Calculated properties

We ran r2SCAN on Rb2GdGaSi4O12 [C2/c] (remark: the magnetic order is undecided) and found that its maximum local magnetic moment is 6.85 μ_B, its magnetization is 0.00 T and its min(E_non-FM) − E_FM is 0.0 meV per magnetic atom.
We ran r2SCAN on the Gd-Hg compound GdHg3 [P63/mmc] and found that its maximum local magnetic moment is 7.19 μ_B, its magnetization is 0.00 T, its absolute spin polarisation at the Fermi level is 0.0 % and its min(E_non-FM) − E_FM is -13 meV per magnetic atom.
We ran r2SCAN on SrGaRuO5 [C2/c] and found that its maximum local magnetic moment is 1.42 μ_B, its magnetization is 0.00 T and its min(E_non-FM) − E_FM is -128.4 meV per magnetic atom.
When sodium uranium nitride (NaUN2) [R-3m] is calculated with PBE, the maximum local magnetic moment is 0.85 μ_B, the magnetization is 0.19 T, the absolute spin polarisation at the Fermi level is 100 % and the min(E_non-FM) − E_FM is 0.0 meV per magnetic atom.
When double perovskite Sr2FeReO6 [I4/m] is calculated with r2SCAN, the maximum local magnetic moment is 3.73 μ_B, the magnetization is 0.29 T, the absolute spin polarisation at the Fermi level is 100 % and the min(E_non-FM) − E_FM is 69 meV per magnetic atom. As measured, it has a saturation moment per atom of 0.27 μB (double perovskite, 4.2 K).
We ran r2SCAN on Li2FePdO4 [P2/m] and found that its maximum local magnetic moment is 3.92 μ_B, its magnetization is 0.00 T and its min(E_non-FM) − E_FM is -4.1 meV per magnetic atom.
We ran r2SCAN on ordered GdMg0.5Hg0.5 [Fm-3m] and found that its maximum local magnetic moment is 7.39 μ_B, its magnetization is 1.72 T, its absolute spin polarisation at the Fermi level is 2 % and its min(E_non-FM) − E_FM is 15 meV per magnetic atom.
We ran r2SCAN+rVV10 on Ag3FeCl6 [P21/c] and found that its maximum local magnetic moment is 3.91 μ_B, its magnetization is 0.00 T and its min(E_non-FM) − E_FM is -20 meV per magnetic atom.
We ran PBE on MnRu2Te [Fm-3m] and found that its maximum local magnetic moment is 3.68 μ_B, its magnetization is 0.91 T, its absolute spin polarisation at the Fermi level is 83 % and its min(E_non-FM) − E_FM is 92 meV per magnetic atom.
When strontium iron oxide (Sr2Fe2O5) [Pmmm] is calculated with r2SCAN+U (remark: the magnetic order is undecided), the maximum local magnetic moment is 3.76 μ_B, the magnetization is 0.81 T, the absolute spin polarisation at the Fermi level is 100 % and the min(E_non-FM) − E_FM is 5 meV per magnetic atom. As measured, Sr2Fe2O5 (Pnma) has an ordered moment of 4.5 μB (for Fe, 77 K).
When alabandite (MnS) is calculated with HSE06, the maximum local magnetic moment is 4.43 μ_B, the magnetization is 0.00 T and the min(E_non-FM) − E_FM is -73 meV per magnetic atom. Measurements on it find an ordered moment of 5 μB (α, for Mn, low temperature, neutron diffraction).
When platinum tin fluoride (PtSnF6) [R-3] is calculated with r2SCAN, the maximum local magnetic moment is 1.37 μ_B, the magnetization is 0.00 T and the min(E_non-FM) − E_FM is -8 meV per magnetic atom.
When the V-W-Ir compound V4W3Ir5 [P4/mmm] is calculated with r2SCAN, the maximum local magnetic moment is 0.71 μ_B, the magnetization is 0.20 T, the absolute spin polarisation at the Fermi level is 9 % and the min(E_non-FM) − E_FM is 1 meV per magnetic atom.
When cesium manganese chromium oxide (Cs2MnCrO4) [C2221] is calculated with PBE, the maximum local magnetic moment is 3.60 μ_B, the magnetization is 0.23 T and the min(E_non-FM) − E_FM is 40 meV per magnetic atom.
When Na2VBr2Cl2 [Cmmm] is calculated with r2SCAN+U, the maximum local magnetic moment is 2.53 μ_B, the magnetization is 0.00 T and the min(E_non-FM) − E_FM is -3 meV per magnetic atom.
We ran r2SCANh on sodium manganese oxide (Na2MnO2) [Immm] and found that its maximum local magnetic moment is 2.73 μ_B, its magnetization is 0.00 T and its min(E_non-FM) − E_FM is -75 meV per magnetic atom.
We ran PBE on Sr2NiO2Cl2 [I4/mmm] and found that its maximum local magnetic moment is 0.74 μ_B, its magnetization is 0.08 T, its absolute spin polarisation at the Fermi level is 61 % and its min(E_non-FM) − E_FM is 0.0 meV per magnetic atom.
When the Lu-Th-Pt compound LuThPt [Fmmm] is calculated with r2SCAN, the maximum local magnetic moment is 0.08 μ_B, the magnetization is 0.04 T, the absolute spin polarisation at the Fermi level is 10 % and the min(E_non-FM) − E_FM is 27 meV per magnetic atom.
We ran PBE on europium aluminum fluoride (Eu3Al2F12) [P-3] and found that its maximum local magnetic moment is 6.80 μ_B, its magnetization is 0.95 T and its min(E_non-FM) − E_FM is 0.0 meV per magnetic atom.
We ran r2SCAN on Fe5CoP3 [Amm2] and found that its maximum local magnetic moment is 2.56 μ_B, its magnetization is 1.00 T and its min(E_non-FM) − E_FM is 34 meV per magnetic atom.
When Cr3AlB2 [Pmmn] is calculated with r2SCAN, the maximum local magnetic moment is 1.98 μ_B, the magnetization is 0.00 T, the absolute spin polarisation at the Fermi level is 0.0 % and the min(E_non-FM) − E_FM is -46 meV per magnetic atom.
We ran r2SCAN on ScMnCoRh [F-43m] and found that its maximum local magnetic moment is 3.65 μ_B, its magnetization is 0.92 T, its absolute spin polarisation at the Fermi level is 30 % and its min(E_non-FM) − E_FM is 62 meV per magnetic atom.
We ran r2SCAN+U+rVV10 on FeThI5Br [P1] and found that its maximum local magnetic moment is 3.63 μ_B, its magnetization is 0.00 T and its min(E_non-FM) − E_FM is -1 meV per magnetic atom.
When gadolinium silver germanide (GdAgGe) [P63mc] is calculated with r2SCAN, the maximum local magnetic moment is 7.10 μ_B, the magnetization is 0.00 T, the absolute spin polarisation at the Fermi level is 0.0 % and the min(E_non-FM) − E_FM is -8 meV per magnetic atom.